DFT results

amorphous-phase InGaZnO$_{4}$, Ga atom (bonded to 4 O at 1.80 to 1.92 Å), defect-free, melt-quenched sample 4 / DFT-r2SCAN (remark: such values missed their lab check; a learned potential made the glass) / quadrupole coupling C_Q of ⁷¹Ga: 22.3 MHz / field-gradient asymmetry η: 0.68